Computed values

[HSE06] MoZrN2 (space group P-6m2, No. 187) (remark: doubtful: it includes the strain energy of another functional's geometry): formation energy = -0.87 eV/atom
[RPA@r2SCAN] TaRh (space group Cmmm, No. 65): formation energy = -0.45 eV/atom
[GGA-PBEsol] ordered Sn2.5Ge1.5C (space group R3m, No. 160): formation energy = 0.56 eV/atom
[r2SCAN+rVV10] Zr2AlB (space group R-3m, No. 166): formation energy = -0.42 eV/atom
[PET-OMat-S (machine-learned potential)] Co4RhVS8 (space group R3m, No. 160): formation energy = -0.48 eV/atom
[SG4] Mg3Hg3Se4Te2 (space group P3m1, No. 156): formation energy = -0.56 eV/atom
[r2SCAN+D3(BJ)] C28H24N2O4Se4 (space group P-1, No. 2): formation energy = -0.14 eV/atom
[HSE06] K2CdGeSe4 (space group I-4): formation energy = -0.89 eV/atom
[GGA-PBEsol] Fe3MnPtNi7 (space group Pmmm, No. 47): formation energy = -0.07 eV/atom
[r²SCAN] TaPt6Ga (space group P4/mmm, No. 123): formation energy = -0.64 eV/atom
[r²SCAN] Eu4MgIn3 (space group R-3m): formation energy = -0.49 eV/atom
[HSE06] Y2HfIr3 (space group P4/mmm, No. 123) (remark: doubtful: it includes the strain energy of another functional's geometry): formation energy = -1.04 eV/atom
[r²SCAN] PbHg3STe3 (space group Pmm2, No. 25): formation energy = -0.22 eV/atom
[r²SCAN] Al2Ga2BP5 (space group R3m, No. 160), R3m order with 0% unlike pairs: formation energy = -0.44 eV/atom
[GGA-PBEsol] Ag2SnPbTe4 (space group Fmm2): formation energy = -0.08 eV/atom
[HSE06] Cd3AsCl3 (space group Pm, No. 6): formation energy = -0.86 eV/atom
[HSE06+D3(BJ)] TiMoSe4 (space group Cm, No. 8): formation energy = -0.87 eV/atom
[r²SCAN] Ta2Ti3Si4 (space group P21/c, No. 14): formation energy = -0.76 eV/atom
[HSE06] Si24H56BiI9N4 (space group P-1): formation energy = -0.12 eV/atom
[GGA-PBEsol] Hf2Si2CGe3 (space group Cmm2, No. 35): formation energy = 0.13 eV/atom
[GGA-PBEsol] Hf2TiW3C2 (space group P3m1, No. 156): formation energy = -0.13 eV/atom
[PET-OMat-S (machine-learned potential)] ordered HfS1.2Te0.8 (space group P3m1, No. 156) (remark: doubtful: it includes the strain energy of another functional's geometry): formation energy = -1.26 eV/atom
[GGA-PBEsol] CrFeB4 (space group P6/mmm): formation energy = -0.26 eV/atom
[GGA-PBEsol] CoNiSn6 (space group R-3): formation energy = -0.05 eV/atom
[LDA] V2TiMoS8 (space group Pmm2, No. 25) (remark: doubtful: it includes the strain energy of another functional's geometry): formation energy = -1.21 eV/atom
[GGA-PBEsol] ordered AgGaSe1.5S0.5 (space group Fmm2, No. 42): formation energy = -0.28 eV/atom
[PET-OMat-S (machine-learned potential)] Mn2Ru2PtNi3 (space group C2/m): formation energy = 0.00 eV/atom
[RPA@r2SCAN] TiNb3CN3 (space group P3m1, No. 156): formation energy = -1.06 eV/atom
[optPBE-vdW] Na2ScPSe2S2 (space group P2/m): formation energy = -1.09 eV/atom
[rev-vdW-DF2] SnLaCuAsP (space group Cm, No. 8) (remark: doubtful: it includes the strain energy of another functional's geometry): formation energy = -0.48 eV/atom
[RPA@PBEsol] Cr6N (space group P-31m, No. 162) (remark: doubtful: it includes the strain energy of another functional's geometry): formation energy = 0.02 eV/atom
[vdW-DF-C09] TaW3Se8 (space group P-6m2) (remark: doubtful: it includes the strain energy of another functional's geometry): formation energy = -0.57 eV/atom